Calculated properties

Ag (space group Fm-3m), P_Ag at the (111) intrinsic stacking fault; r²SCAN (VASP); defect relaxation volume away from the fault, in the bulk-like region: -0.8 Å^3